First-principles data

Mn$_{2}$HfBa$_{3}$O$_{9}$ in No. 164, +1.5% shear deformation between [0001] and [11-20]; PBEsol; maximum atom-resolved spin moment 2.544 Bohr magnetons; E$_{strain}$ 0.949 meV atom⁻¹; tangential stress 1.631 GPa